First-principles data

PET-MAD-S 1.6 (machine-learned potential) gives Ga2BAs3 (space group No. 156) a volume of 19.6 Å³ per atom. DFT-PBEsol predicts that a 2D form of HfNbSeSTe2 has a work function of 4.76 eV. PET-OMat-S (machine-learned potential) gives AlSbSeTe2 (space group R3m) (remark: doubtful: it includes the strain energy of another functional's geometry) a formation energy of -0.31 eV per atom. revPBE predicts that NbP (space group No. 225) (remark: doubtful: it includes the strain energy of another functional's geometry) has an energy relative to the I41md structure of 393.1 meV/atom. DFT-PBE predicts that Cs2AgInCl6 double perovskite (space group No. 225) (+3% biaxial strain parallel to (001)) has an electron effective mass of 0.34 electron masses. DFT-PBE gives AuGaO3 (space group C2/c) a hole mass (harmonic mean over directions) of 1.187 m_e. As measured, ScN (rock-salt, Fm-3m) has a smallest direct gap of 2.1 eV. DFT-HSE06 predicts that h-ScN (space group No. 194) has a calculated smallest direct gap of 2.272 eV. DFT-HSE06 predicts that CdHgSe2 (space group No. 156) has a calculated band gap of 0.58 eV. DFT-PBEsol predicts that InGa2Al3N6 (space group No. 156) (-3% uniaxial deformation along [0001]) has a volume of 11.4 Å³ per atom. RPBE gives CoSi (space group No. 62) a calculated band gap of 0.00 eV. PBE+D3(BJ) predicts that a 2D form of Hf2SSe3 has an electron affinity of 5.08 eV. MACE-MPA-0 (machine-learned potential) predicts that TiO2 (space group No. 227) (-1.2% biaxial strain parallel to (001)) has an energy relative to the unstrained cell of 0.919 meV/atom and a mean in-plane stress, positive in tension of -0.471 GPa.